DFT results

Calculations on Pb substituting for Mg in MgLa2InN in P4/mmm (1 in 6) with r2SCAN meta-GGA yield a ΔE_sub of 0.28 eV.
Calculations on the (110) surface of Sc2In3 in P4/m (10.0 Å film) with DFT (PBEsol) yield a surface energy σ of 1.40 J m⁻².
With DFT (PBEsol), we obtain for a (010) film of TaCr2MnO8 (roughly 10 angstroms thick, using the ordered phase's crystallographic axes, outermost oxygen atoms replaced by sulfur) (remark: doubtful: the cells may differ in a second way, such as a distortion that only some of them made, so their differences needn't come from the stated change) a net spin moment of 0.76 μ_B/atom.
Calculations on ScTiPd3Au4 in Cm with DFT-LDA yield a N(E) within ~0.4 eV of EF of 0.481 states/eV per atom and a ΔE_mix vs. C2/m Sc2Pd3Au4 and C2/m Ti2Pd3Au4 of 1.623 meV/atom.
With DFT (PBEsol), we obtain for Sn3Si2GeN8 in Cm a CBM effective mass of 0.25 m0.
Calculations on a (100) film of SrAg5In (about 7 Å thick, with Au for the outermost Ag) with HSE06 hybrid DFT yield a calculated E_gap of 0.00 eV.
With r2SCAN meta-GGA, we obtain for Co9WNbTa in C2 a N(E) within ~0.4 eV of EF of 0.763 states/eV per atom.
With r2SCAN meta-GGA, we obtain for a neutral missing Zr atom (site 2 of 2) in Zr4Hf3N7 in R3 (28 atoms/cell) a N(E) within ~0.4 eV of EF of 0.236 states/eV per atom.
Calculations on the (110) surface of RuNi4Al5 in P4/mmm (4.1 Å film) with DFT (PBEsol) yield a work function φ of 4.82 eV.
Calculations on AlZn3Ca2 in P63/mmc with r²SCAN+D4 yield a N(E) within ~0.4 eV of EF of 0.350 states/eV per atom.
With MACE-MPA-0 (machine-learned potential), we obtain for a ZnScMg2(100) slab in I4/mmm (thickness t = 4.5 Å) a surface energy σ of 0.92 J m⁻².
Calculations on InCu2Ca in Pmma with PET-OMat-S (machine-learned potential) yield a frequency of the lowest Γ-point optical mode (negative values denote imaginary frequencies) of 66.92 cm⁻¹.
With DFT-LDA, we obtain for a neutral missing O atom (site 1 of 3) in a sheet of arsenic trioxide (20 atoms/cell) an EA of 2.72 eV.
With DFT (PBEsol), we obtain for CdK2SiTe4 in I-42m (remark: doubtful) an ε(0) of 10.7.
With BEEF-vdW, we obtain for TaRu2 in I41/amd a N(E) within ~0.4 eV of EF of 0.950 states/eV per atom.
With HSE06 hybrid DFT, we obtain for a hafnium indium carbide(11-20) slab in R3m (thickness t = 9.8 Å) a N(E) within ~0.2 eV of EF of 0.536 states/eV per atom.
Calculations on a Sr2PbO4-type cadmium stannate(010) slab (thickness t = 9.9 Å) with vdW-DF-cx (remark: doubtful: it includes the strain energy of another functional's geometry) yield a surface energy σ of 1.17 J m⁻².
With PET-OMat-S (machine-learned potential), we obtain for a neutral missing C atom (next to 1 Cr and 5 Ti) in Ti3CrC2N2 in P4mm (32-atom cell, chemical potentials of the pure elements) a formation enthalpy of 0.58 eV.
With HISS, we obtain for NbWMo2C2 in P21 a N(E) within ~0.4 eV of EF of 0.368 states/eV per atom.
With MS-PBEl, we obtain for a neutral Ga-on-Hf antisite (site 1 of 2) in GaHf4AsN2 in P-6m2 (32-atom cell, chemical potentials of the pure elements) (remark: doubtful: it includes the strain energy of another functional's geometry) a formation enthalpy of 4.03 eV.
Calculations on Nb3W5 in Im-3m with HISS yield a N(E) within ~0.4 eV of EF of 0.463 states/eV per atom.
With DFT (PBEsol), we obtain for an Au atom occupying a Ta lattice site in VTa2O6 in P42/mnm (1 of 8 replaced) (remark: not the ground state) a cell spin magnetic moment of 8 μB and a max. atomic spin moment ms of 1.677 μB.
Calculations on a neutral missing Y atom in Al2InYN4 in I-4 (40-atom cell, chemical potentials of the pure elements) with TM (remark: doubtful: it includes the strain energy of another functional's geometry) yield a formation enthalpy of 8.21 eV.
Calculations on an AuSrAs(11-20) slab in P63/mmc (thickness t = 11.1 Å) with DFT (PBEsol) yield a surface energy σ of 0.88 J m⁻².